Computed values

DFT (r2SCAN) predicts that a Ga atom (bonded to 5 O at 1.86 to 2.29 Å) in amorphous InGaZnO4 of low density (5.53 g/cm³) (defect-free, quenched sample 3) (remark: such values missed their lab check; a learned potential made the glass) has a quadrupole coupling C_Q of ⁷¹Ga of -24.6 MHz and a field-gradient asymmetry η of 0.61.